Calculated properties

Q: What does transition-state theory on rev-vdW-DF2//r²SCAN+rVV10 give for the reaction [C6H6N]* + Ru(PhEt)(Et-chd) → [C6H6N]Ru(PhEt)* + Et-chd (Ru(PhEt)(Et-chd) = (1-ethyl-1,4-cyclohexadiene)(ethylbenzene)ruthenium) at a full inhibitor layer of aniline (bound by aniline → C6H6N* + ½ H2; 1.9 per nm²), less one molecule per cell, on bare ruthenium(0001) (1.57 nm² periodic slab, gas held at 10 Pa) (remark: not checked against measurements; a spectator ligand has slipped on or left its metal; from a constrained structure, not a true saddle; with estimated vibrations)?
A: The log₁₀ of the net reaction rate per surface site (s⁻¹) at 150 °C, side reactions ignored is -26.2, the log₁₀ of the net reaction rate per surface site (s⁻¹) at 250 °C, side reactions ignored is -18.7 and the log₁₀ of the net reaction rate per surface site (s⁻¹) at 350 °C, side reactions ignored is -13.6.

Q: What does r2SCAN give for oxygen interstitial (O_i) in amorphous In-Ga oxide with In:Ga = 3:1 (charge -2, as an oxide ion, with O bonded to In at 2.07 Å, In at 2.08 Å, In at 2.16 Å, In at 2.20 Å) (remark: a learned potential made the glass)?
A: The highest harmonic vibrational frequency of the defect atoms (host fixed) is 579 cm^-1 and the QTAIM charge of that O atom is -1.28 e.

Q: What does scalar-relativistic LDA give for a free pair of neutral rubidium and tantalum atoms (lowest electronic state found, head-on collision, vs. center-of-mass energy) (remark: not checked against measurements)?
A: The distance of closest approach r0 at E = 300 eV is 0.931 Å, the distance of closest approach r0 at E = 1000 eV is 0.687 Å and the distance of closest approach r0 at E = 3000 eV is 0.508 Å.

Task: estimate the rev-vdW-DF2 result for cyclo[C(CH₂CH₃)(SiH₂)CHCHCHCH] on the Si termination of IrSi(011) (axis setting b < a < c).
Answer: adsorbate net charge from Bader charge analysis -0.66 e, work function change upon adsorption at one adsorbate per 1.57 nm² -0.56 eV and ω_max of the adsorbate (harmonic) 3102 cm^-1

Task: estimate the rev-vdW-DF2 result for outward diffusion of S at the Al/Sc-terminated Al3Sc(111) surface (1.1 S atoms/nm², from its most stable site 2.15 to 4.3 Å deep to that up to 2.15 Å deep) (remark: not checked against measurements; metastable, as a structure with a displaced host atom lies over 1 eV lower; the saddle leads to a state with a displaced host atom).
Answer: overall activation energy (no ZPE) 0.24 eV, ZPE correction to the activation energy -0.01 eV and ν0(300 °C) 4.3e+12 s⁻¹

Q: What does transition-state theory on ωB97M-V//r²SCAN+rVV10 give for the ligand transfer F* + Al(CH3)3 → CH3* + AlF(CH3)2, which hands CH3 to a top Al atom (originally bonded to 6 F) on α-AlF₃(011̄2) at the hexacoordinated surface site (1.92 nm² supercell) (remark: r2SCAN+rVV10 missed its lab check on barriers; a higher saddle may lie on the way; a lower path may exist; much of the barrier may be the way back from a partly reacted state; the products lie above the transition state; the saddle may be that of another motion)?
A: The log10(rate/s⁻¹) per free site, from the gas at 1 Torr and 350 °C is 0.6, the log10 of the first-order rate constant in s⁻¹ for reaction of the adsorbed reactant at 150 °C is -5.1, the log10 of the first-order rate constant in s⁻¹ for reaction of the adsorbed reactant at 250 °C is -1.5 and the log10 of the first-order rate constant in s⁻¹ for reaction of the adsorbed reactant at 350 °C is 1.0.

Task: estimate the r²SCAN+rVV10//rev-vdW-DF2 result for the surface reaction CH₃CHCH₂_ads → CH₂CHCH₂_ads + H_ads on Ir(211) with 3.7 × 10¹⁴ cm⁻² of preadsorbed O (supercell area of 1.09 nm²) (remark: the same calculation in rev-vdW-DF2 missed its lab check on clean surfaces' barriers; the barrier may be too high, as the path starts above the reactants' lowest state).
Answer: activation energy from the adsorbed reactant 0.47 eV, ETS − E(separately adsorbed products) 0.90 eV and ΔΔE_TS (covered − clean, each vs. gas phase) 1.12 eV

Task: estimate the ωB97M-V/SMD//B3LYP-D4 result for the aqueous cleavage of the Si-O bond of SiF3-OSi(OH)3 (a cluster model of SiO2) by H3PO4 with H3O⁺ (3 further explicit waters, etchant at 1 mol/L, its parts already together, associative path) (remark: this method missed its lab check).
Answer: ΔG‡ component at 25 °C from the electronic energy in vacuum 0.9 kJ mol⁻¹, continuum solvation contribution to ΔG‡ at 25 °C -24.0 kJ mol⁻¹, vibrational zero-point term in the activation Gibbs energy at T = 25 °C 10.2 kJ mol⁻¹, thermal enthalpy correction to ΔG‡ (excluding ZPE) at 25 °C -4.4 kJ mol⁻¹ and -TΔS term in the Gibbs free energy barrier at 25 °C 67.8 kJ mol⁻¹